r²SCAN run on Ba1 Ca2 In4 La1 (#166) finished: C11 = 73.9 GPa, C12 = 21.6 GPa, C13 = 19.2 GPa, C33 = 60.7 GPa, C44 = 17.5 GPa, C14 = -11.8 GPa
r2SCAN shifted to the HSE06 gap run on CsBiGeO4 (P21/m) finished: zero-frequency electronic refractive index = 1.83, electronic part of the relative permittivity (ε_el) = 3.36, real refractive index (589 nm) = 1.87, long-wavelength birefringence = 0.052, Δn at 589 nm = 0.060, Abbe's number = 29
r2SCAN+U+rVV10 run on Br4 H1 V1 (#15) finished: volume = 28.7 Å3/atom
r2SCAN+rVV10 shifted to the HSE06 gap run on C6H14CuN2O6 (P21) finished: zero-frequency electronic refractive index = 1.61, electronic part of the relative permittivity (ε_el) = 2.61, real refractive index (589 nm) = 1.63, long-wavelength birefringence = 0.124, Δn at 589 nm = 0.137, Abbe's number = 45